Within PBEsol, Mo2Si (P4/nmm, no. 129) is found to have a formation energy of -0.30 eV per atom. ordered SiSe0.4S1.6 (Ibam, no. 72) was studied in r²SCAN+rVV10, where its formation energy equals -0.69 eV per atom. Within r2SCAN, Ta2B (P-3m1, no. 164) is found to have a formation energy of -0.43 eV per atom. Within r2SCAN, Fe5Ni7 (C2/m, no. 12) is found to have a formation energy of -0.08 eV per atom. Within HSEsol, MgSiSb2 (I-42d, no. 122) is found to have a formation energy of -0.10 eV per atom. Within r²SCAN+rVV10, Te2O5 (P2_1, no. 4) is found to have a formation energy of -1.09 eV per atom. NaSrBiO3 (P2_1/c, no. 14) was studied in r²SCAN+rVV10, where its formation energy equals -2.07 eV per atom. Within r2SCAN, rock-salt CaO (Fm-3m) (no spin) is found to have a formation energy of -3.23 eV per atom. As measured, CaO (cubic, Fm-3m) has a formation enthalpy of -151.9 kcal/mol. Within r²SCAN+rVV10, GdSc23PTe12S23 (Pm) is found to have a formation energy of -1.89 eV per atom. Within r2SCAN, PbScAlS4 (P21) is found to have a formation energy of -1.35 eV per atom. YB3O6 (Ibam) was studied in r2SCAN, where its formation energy equals -2.97 eV per atom. Within r2SCAN, Lu15TaW7TcO48 (P1, no. 1) is found to have a formation energy of -3.22 eV per atom.